crystal & system & functional & remark & fragmentation energy at 0 K [eV] \\
\hline
the gas-phase dissociation Si(SiCl3)Cl2⁺ → SiCl2⁺ + SiCl3 & - & ωB97M-V//ωB97X-D3(BJ) & not checked against measurements & 3.59 \\
gas-phase dissociation Ir(CO)(PMe3)⁺ → Ir(CO)⁺ + PMe3 & - & ωB97M-V//ωB97X-D3(BJ) & not checked against measurements; includes a large, rough spin-orbit shift & 3.91 \\
dissociation of gas-phase La(SH)⁻ into La and SH⁻ & - & ωB97M-V//ωB97X-D3(BJ) & not checked against measurements; an atom's spin-orbit lowering may be too small & 2.32 \\
dissociation of NbCl$_5$(OH$_2$)⁺ into NbCl$_5$ and H$_2$O⁺ in the gas phase & - & ωB97M-V//ωB97X-D3(BJ) & not checked against measurements & 3.39 \\
gas-phase dissociation SnMeCl3⁻ → SnMeCl2 + Cl⁻ & - & ωB97M-V//ωB97X-D3(BJ) & not checked against measurements & 1.95 \\
reaction AlH(NH$_2$)⁺(g) → Al(NH$_2$)(g) + H⁺(g) & - & ωB97M-V//ωB97X-D3(BJ) & not checked against measurements & 8.35 \\
gas-phase dissociation MoCl5(SH)⁺ (rearranged) → MoCl4(SH)⁺ (as loosely held pieces) + Cl & - & ωB97M-V//ωB97X-D3(BJ) & not checked against measurements & 1.58 \\
Ir(O)H⁻(g) → IrO⁻(g) + H(g) & - & ωB97M-V//ωB97X-D3(BJ) & not checked against measurements & 3.15 \\
the gas-phase dissociation C6H6⁺ → Ph + H⁺ & parent molecule: benzene & ωB97M-V//ωB97X-D3(BJ) & not checked against measurements & 9.20 \\
Cl⁻ + RuH dissociation channel of isolated RuHCl⁻ & - & ωB97M-V//ωB97X-D3(BJ) & not checked against measurements & 2.23 \\
gas-phase dissociation GeMeBr2⁺ → GeMeBr⁺ + Br & - & ωB97M-V//ωB97X-D3(BJ) & not checked against measurements & 3.12 \\
gas-phase dissociation SnMe(NMe2)2⁻ → Sn(NMe2)2 + CH3⁻ & - & ωB97M-V//ωB97X-D3(BJ) & not checked against measurements & 2.91 \\
the gas-phase dissociation MoF2(OH)⁻ → MoF(OH) + F⁻ & - & ωB97M-V//ωB97X-D3(BJ) & not checked against measurements; a ground state's spin is unsure & 3.15 \\
gas-phase dissociation Si(NH2)(OMe)3⁺ → Si(NH2)(OMe)2 + OCH3⁺ (rearranged) & - & ωB97M-V//ωB97X-D3(BJ) & not checked against measurements & 3.48 \\
dissociation of gas-phase SiClBr⁺ into SiBr⁺ and Cl & - & ωB97M-V//ωB97X-D3(BJ) & not checked against measurements & 2.15 \\
Mo(CF$_3$)F$_5$⁻(g) → Mo(CF$_3$)F$_4$⁻(g) + F(g) & - & ωB97M-V//ωB97X-D3(BJ) & not checked against measurements & 3.97 \\
C$_2$F$_3$I⁺ → CFI⁺ + CF$_2$ (gas phase) & parent molecule: trifluoroiodoethylene & ωB97M-V//ωB97X-D3(BJ) & not checked against measurements & 3.83 \\
gas-phase dissociation SnH2Me⁻ → SnHMe⁻ + H & - & ωB97M-V//ωB97X-D3(BJ) & not checked against measurements & 2.80 \\
the gas-phase dissociation AlMe2Cl⁺ → AlMeCl⁺ + CH3 & - & ωB97M-V//ωB97X-D3(BJ) & not checked against measurements & 0.94 \\
the gas-phase dissociation FeOCl⁺ → FeO + Cl⁺ & - & ωB97M-V//ωB97X-D3(BJ) & not checked against measurements; the double hybrid and the other functionals disagree & 6.44 \\
the gas-phase dissociation GeCl3(OCH2CF3)⁻ → GeCl2(OCH2CF3) + Cl⁻ & - & ωB97M-V//ωB97X-D3(BJ) & not checked against measurements & 2.20 \\
reaction LaCl$_3$(C$_2$H$_4$)⁺(g) → LaCl$_2$(C$_2$H$_4$)(g) + Cl⁺(g) & - & ωB97M-V//ωB97X-D3(BJ) & not checked against measurements & 8.23 \\
gas-phase dissociation W(CO)5(NCMe)⁺ → W(CO)5 + MeCN⁺ & NCMe: acetonitrile & ωB97M-V//ωB97X-D3(BJ) & not checked against measurements; far from the other functionals & 6.38 \\
GeHBr⁻(g) → GeBr⁻(g) + H(g) & - & ωB97M-V//ωB97X-D3(BJ) & not checked against measurements & 2.79 \\